Simulation summary

crystal & system & method & remark & ideal coercive field from the steepest point of the switching energy profile, forward [MV/cm] & intrinsic coercive field from the maximum slope of the switching path, backward [MV/cm] \\
\hline
Pca2_1 HfO$_{2}$:(Al,Y) with 6.25% Al and 6.25% Y on the cation sublattice and 3.12% charge-compensating V_O on the O sublattice & fully relaxed at zero stress, one Hf$_{28}$Al$_{2}$Y$_{2}$O$_{62}$ special quasirandom structure, uniform switching path that exchanges the polar and spacer layers & r²SCAN & the same calculation in r2SCAN+rVV10 missed its lab check; the polar phase is strongly distorted; real films switch at far lower fields & 8.9 & 4.4 \\
polar o-ZrO$_{2}$ with 6.25% of the cations replaced by Gd and 1.56% of the O sites left vacant as compensation & Zr$_{30}$Gd$_{2}$O$_{63}$ SQS (one configuration), (001) film strained biaxially by -2%, collective polarization reversal, o-t-o path & r2SCAN+rVV10 & this method missed its lab check; real films switch at far lower fields & 9.0 & 7.2 \\
HfO$_{2}$ in space group Pca2₁ (No. 29) & (011) thin film, -2% biaxial misfit strain, collective polarization reversal with O²⁻ moving across the cation layers, via space group Pbcm & GGA-PBEsol & the same calculation in r2SCAN+rVV10 missed its lab check; real films switch at far lower fields & 18.1 & 18.1 \\
polar o-ZrO$_{2}$ with 6.25% of the cations replaced by Y and 1.56% of the O sites left vacant as compensation & Zr$_{30}$Y$_{2}$O$_{63}$ SQS (one configuration), (111) film strained biaxially by +1%, collective polarization reversal, o-t-o path & r²SCAN & the same calculation in r2SCAN+rVV10 missed its lab check; real films switch at far lower fields & 6.6 & 5.1 \\